First-principles data

When the reaction HCl(g) → HCl(surface, split or whole) on α-Al2O3(0001) bearing 15.3 bridging OH groups per nm², after uptake of 1.5 HCl per nm² (surface unit cell of 1.37 nm²) is calculated with RPBE//r²SCAN+rVV10 (remark: not checked against measurements), the cumulative average reaction energy up to this coverage, starting from zero is -0.43 eV and the mean energy of reaction for raising the coverage from 0.7 per nm² to this value is -0.32 eV.
When a Ga atom (neighbours O at 1.86, 1.87, 1.92 and 1.93 Å; nearest metal Zn at 2.98 Å; 2.33 Å from the defect) at an O vacancy (charge +2; the missing O was bonded to 2 Ga and 1 Zn; nearest metals Ga at 2.3 Å, Zn at 2.6 Å, Ga at 3.0 Å, Ga at 3.4 Å and Zn at 3.4 Å) in amorphous InGaZnO4 (a-InGaZnO4) is calculated with r²SCAN (remark: not checked against measurements; a learned potential made the glass; without the cell's charged background, about 0.2 eV higher per unit of positive charge; with the core hole its sign may differ), the Ga 1s XPS binding energy shift (initial-state approximation) referenced to the mean of all Ga sites in the defect-free film is 0.78 eV and the initial-state ΔBE(Ga 1s) vs. the same atom without the defect is 0.82 eV.
We ran r²SCAN on oxygen vacancy in amorphous In–Zn–O (In:Zn = 1:1) (sample #7, 162 atoms) (remark: a learned potential made the glass; not checked against measurements; the RPA puts such levels lower in energy) and found that its EC − ε(+2/0) with each charge state at its lowest-energy site is -0.65 eV.
When cubic (B1) AlN with 8.33% cation-site Zn and 8.33% anion-site O substitution (relaxed lattice parameters and positions (zero stress), one Al44Zn4N44O4 SQS, no configurational averaging) is calculated with r²SCAN (remark: not checked against measurements), the unit-cell parameter a is 4.061 Å.